Within PBE, RuNi (space group Cmmm) is found to have a volume of 12.8 Å³/atom.
Within MACE-MPA-0 (machine-learned potential), Pt2Al3 (space group P-3m1) (-2.4% biaxial strain in the (0001) plane, other dimensions held) (remark: without LO-TO splitting) is found to have a top optical phonon of 368 cm-1.
When InAs (cubic, F-43m) is measured, the bulk modulus is 58 GPa. Within PET-OMat-S (machine-learned potential), InAs (space group Pmmn) is found to have a bulk modulus of 59 GPa.
TiVSi4 (space group Amm2) (biaxial ε∥ = +2.4%, (010) plane) was studied in PBEsol, where its lattice constant a equals 3.637 Å, its lattice constant b equals 3.394 Å, its lattice constant c equals 13.33 Å, its density equals 4.263 g/cm³, its mean distance to the nearest neighbour equals 2.486 Å and its shortest distance from Si to its first shell of neighbours equals 2.409 Å.